1. low-cristobalite SiO$_2$(101) (single-silanol coverage: 4.9 nm⁻²), band of the O-H stretch of OH bonded to Hf and Si (one mode per cell) at the reacting site before the step Hf-O-H* + TiCl4 → Hf-O-TiCl3* + HCl (earlier: HfCl4 binds at O-H and loses Cl as HCl, then H2O replaces the grafted group's Cl with OH, releasing HCl (three times)), in-plane cell area of 1.6 nm²: DFT-PBEsol mean length of the stretching bonds 0.982 Å